Computed values

| compound | system | method | remark | out-of-plane polar cation–anion displacement in cation layer 7 [angstrom] | out-of-plane polar cation–anion displacement in cation layer 8 [angstrom] |
|---|---|---|---|---|---|
| a shorted capacitor of wurtzite Al0.67Sc0.33N (0001) between Pt(111) electrodes | 8 cation planes thick, ordered alloy with zigzag chains of the rarer cation, fcc Pt strained to fit the film, abrupt single-domain model, polarized from bottom to top, with one added H atom in the layer of cation plane 2 from the bottom, one per 55 Å², neutral cell, planes counted from the interface that the polarization points away from | r2SCAN+rVV10 | not checked against measurements | 0.53 | 0.58 |